Calculated properties

rhombohedral LiFeSn2O6 (R3); DFT-HSE06 (remark: not the ground state); volume: 11 Å³ per atom